Within r²SCAN+rVV10//rev-vdW-DF2, the reaction MoH2Cp2* → MoHCp2* + H* on Si-terminated Mo5Si3(110) (remark: the same calculation in rev-vdW-DF2 missed its lab check) is found to have a reaction barrier measured from the adsorbed reactant of 0.25 eV and a transition-state energy referenced to the vapour-phase reactant of -1.46 eV.

A C atom (bonded to O and Mo, and to O of the surface) of intact adsorbed Mo(CO)6 on bare hexagonal La2O3(0001) (coverage 0.83 per nm²) was studied in r²SCAN on r²SCAN+rVV10 geometries (remark: a bond of the surface opens), where its Bader charge on C in the ground state equals 1.20 e.

Within r²SCAN+rVV10, the reaction H2S → SH* + H* (dissociative adsorption) on bare TiN film surface, (100) orientation (1.16 nm² cell) (remark: this method missed its lab check on barriers; its electronic state is in doubt) is found to have an Ea from the adsorbed state of 0.16 eV, a saddle-point energy relative to the separated reactants of -0.42 eV and a ΔE‡_rev of 0.40 eV.

the reaction AlH(CH3)2I* + Cu* → Al(CH3)2I* + CuH* on Al/Cu-terminated η2-CuAl(001) (axes b < c < a) was studied in r²SCAN+rVV10//rev-vdW-DF2 (remark: this method puts whole depositions too far uphill), where its reaction energy relative to isolated adsorbed species, without coadsorbate interactions equals -0.80 eV.

the gas-phase protolysis Ni(EtCp)2 + CH3OH → Ni(CH3O)(EtCp) + EtCpH (EtCpH: 1-ethylcyclopentadiene) was studied in ωB97X-D3(BJ), where its distance between the Ni and C atoms of the reacting bond in the first reactant equals 2.18 Å, its Ni–C Mayer bond order in the first reactant (reacting bond) equals 1.85, its atomic charge of Ni in the first reactant from Hirshfeld population analysis equals 0.22 e, its r(H-O) for the reacting bond of reactant 2 equals 0.96 Å and its MBO(H–O) for the reacting bond in the second reactant equals 0.98.

Within HSE06 at r²SCAN's lattice, a complex of a Ti substitutional on Mg and H at an interstitial site in MgO (magnesium oxide) (charge 0, C3v symmetry, local vibrational mode: the highest of 2, mainly a stretch of Ti-H) is found to have a ν_harm of 2053 cm-1.

Within DLPNO-CCSD(T)/CBS//B3LYP-D4 plus ωB97M-V/SMD solvation, the aqueous cleavage of the Si-Si bond of SiF3-SiH2SiH3 (a cluster model of silicon) by OH⁻ (3 further explicit waters, etchant at 1 mol/L, associative path) (remark: this method missed its lab check; in ωB97M-V/SMD it lies below a neighboring minimum, so is no barrier from that side) is found to have a relative Gibbs energy of TS2 (2 H transfers, 25 °C, separated reactants = 0) of 26.2 kJ mol⁻¹.

Within PBEsol on r²SCAN geometries, Be interstitial in a-W36Si14N50 (relaxed from the largest voids, mean over sites) (remark: not checked against measurements; a learned potential made the glass) is found to have a formation energy in the Be-rich limit (bulk Be reference) of -0.85 eV.

A native Si interstitial in Si (silicon) (net spin 1 μB at charge +1 and 0 μB at charge 0, in a metastable form at charge +1) was studied in HISS (remark: one charge is never the lowest (negative U); one vibration describes it poorly; such barriers missed their lab check, and real ones can be far lower), where its Marcus barrier height for electron trapping at the defect with charge +1 equals 0.17 eV and its ΔEb for h⁺ capture (Marcus), initial charge state 0 equals 0.02 eV.

Within DFT-HSE06, a Ni substitutional on Dy in cubic dysprosium oxide (on the 8a site with 6 O neighbours at a mean 2.28 Å) (remark: less sure for a partly filled d or f shell; the host's gap may be too narrow; this method missed its lab check) is found to have a (+/0) charge transition level above the VBM of 1.15 eV, a (+/0) charge transition level below the CBM of 4.31 eV, a (0/-) charge transition level above the VBM of 1.43 eV, a (0/-) charge transition level below the CBM of 4.03 eV, a (-/2-) charge transition level above the VBM of 5.04 eV and a (-/2-) charge transition level below the CBM of 0.42 eV.

Within DFT-r2SCAN, an O atom (neighbours Ga at 1.78 Å (which has 4 O), Zn at 1.91 Å (4 O), Zn at 1.94 Å (5 O); 3.29 Å from the defect) at an O vacancy holding one H (charge -1; as H on metal; the missing O was bonded to 2 Ga and 1 Zn; nearest metals Zn at 1.8 Å, Ga at 1.9 Å, Ga at 2.1 Å, Zn at 2.7 Å and Ga at 3.4 Å) in gallium zinc oxide (amorphous, 1 Ga per 2 Zn) (remark: not checked against measurements; a learned potential made the glass; metals trap two of the electrons, and in HSE06 such forms are almost never as stable as charge +1; without the cell's charged background, about 0.2 eV higher per unit of positive charge; with the core hole its sign may differ) is found to have an initial-state O 1s binding energy relative to the average for oxygen in the defect-free film of -0.52 eV and an O 1s binding energy shift in the initial-state approximation, relative to the same atom without the defect of -0.59 eV.

Within r²SCAN+rVV10//rev-vdW-DF2, HCOOH* → CHOH* + O* on Ru(10-15) at a DMPD precoverage of 1.2 nm⁻² (1.69 nm² cell, dmpd: 2,4-dimethylpentadienyl) (remark: not checked against measurements) is found to have a reaction energy relative to isolated adsorbed species, without coadsorbate interactions of -0.78 eV.

Within r²SCAN with HSE06 band edges, Er on Ga's site in luzonite Ga3AlAs4 [P-43m] (an ordered alloy, in the growth that favours it most, with chemical potentials relative to the elements of -2.62 eV for Er and 0 eV for Ga) (remark: the defect may not keep this charge in a larger cell; the guest's 4f shell is frozen; not checked against measurements) is found to have a defect formation energy at the valence band maximum (q = +1) of 2.69 eV and a defect formation energy at the valence band maximum (q = -1) of 4.45 eV.

Interstitial Ag in CaF2 [Fm-3m] (in the lowest form on its migration path) was studied in DFT-PBEsol (remark: not checked against measurements), where its relaxation volume of the defect with charge 0 equals 24.4 Å³.

An O atom (neighbours Ga at 1.82 Å (which has 4 O), In at 2.11 Å (5 O), In at 2.12 Å (6 O); 2.75 Å from the defect) at an O vacancy (charge +2; the missing O was bonded to 1 In and 2 Ga; nearest metals In at 2.2 Å, Ga at 2.4 Å, Ga at 3.2 Å, In at 3.7 Å and Ga at 3.8 Å) in a-InGaZnO (In:Ga:Zn = 3:2:1) (1 eV broadening, energy scale calibrated to ZnO's measured peak) was studied in LAK with a full core hole on r²SCAN geometries (remark: such values missed their lab check; a learned potential made the glass), where its O K-edge absorption threshold (taken at a cross-section of 0.25 Mb) equals 531.77 eV, its centre of gravity of the oxygen K-edge X-ray absorption spectrum over 528–548 eV equals 538.41 eV, its oxygen K-edge absorption peak energy (1st of 3 peaks) equals 533.9 eV, its position of the 2nd of 3 oxygen K-edge absorption peaks equals 541.0 eV and its photon energy at the 3rd of 3 O K-edge absorption maxima equals 546.4 eV.

a Ge dangling bond (backed by two Si and one Ge) near the interface of SiO2 on relaxed Si0.25Ge0.75(001) (0.9 Å into the Si0.25Ge0.75 from interface 1, total charge 0, reaction: Ge-H + HF → Ge-F + H2) was studied in r²SCAN+rVV10 + transition-state theory with a kT/h prefactor (remark: one path at one site in one model; an end point may not be fully relaxed; not checked against measurements), where its log10 of the ZPE-corrected forward rate constant in s⁻¹ at 125 °C equals -7.2, its log10 of the ZPE-corrected forward rate constant in s⁻¹ at 400 °C equals 1.2, its base-10 logarithm of the reverse rate constant (s⁻¹) including zero-point energy at 125 °C equals 2.2 and its base-10 logarithm of the reverse rate constant (s⁻¹) including zero-point energy at 400 °C equals 6.8.